Computed values

crystal & system & functional & remark & calculated dopant-induced band-gap change ΔEg between host-derived band edges [eV] \\
\hline
yttrium-doped GaSb (F-43m) with a dopant concentration of 5.5×10²⁰ atoms/cm³ (3.12% of the gallium replaced) & neutral dopants repeated periodically, r2SCAN-rVV10 lattice constants of the undoped host, site symmetry 3m, SOC neglected & LAK on r2SCAN geometries & the same calculation in HSE06 missed its lab check; another form is close in energy, and other methods may prefer it & -0.046 \\
Be-doped ZnO (P63mc, 1.39% of Zn sites substituted, 5.9×10²⁰ cm⁻³) & periodic neutral impurities, r2SCAN lattice of the undoped host, spin-orbit coupling neglected & TASK on r2SCAN geometries & the same calculation in HSE06 missed its lab check & 0.035 \\
Sb-doped 2H-WSe2 (P63/mmc) with 1% of Se sites substituted (3.2×10²⁰ cm⁻³) & periodically doped bulk layered solid, neutral dopants, cell held at the pristine r2SCAN+rVV10 size and shape, no spin-orbit interaction & r2SCAN on r2SCAN+rVV10 geometries & the same calculation in HSE06 missed its lab check & -0.025 \\
GaAs (F-43m) with Tl on 1.56% of the Ga sites (3.4×10²⁰ cm⁻³) & periodic array of neutral dopants, at the undoped r2SCAN lattice, no spin-orbit coupling & LAK on r2SCAN geometries & the same calculation in HSE06 missed its lab check & -0.029 \\